K13 Mg1 O4 P1 Te6 in No. 166 / DFT-r2SCAN / theoretical minimum direct band gap: 2.62 eV
Al1 La1 N2 in No. 122 / DFT-HSE06 / theoretical minimum direct band gap: 3.41 eV
Ga1 H1 O2 in No. 160 / DFT-HSE06 / theoretical minimum direct band gap: 5.80 eV [expt.: Ga1 H1 O2 (α, Pnma): optical gap = 5.27 eV (direct allowed transition, sol-gel dip-coated film on quartz, UV-VIS absorption)]
Al3 Li1 O9 Ti2 in No. 147 / DFT-HSE06 / theoretical minimum direct band gap: 5.12 eV